Simulation summary

According to r²SCAN, with a whole hole, osbornite (TiN) has an absorption cross-section at the first N K-edge peak with a full core hole of 1.612 Mb, a N K-edge first-peak energy with a full core hole of 399.07 eV, a position of the first maximum in the first derivative of the full-core-hole N K-edge XAS spectrum of 397.4 eV and an energy of the strongest N K-edge peak (full core hole) of 399.1 eV.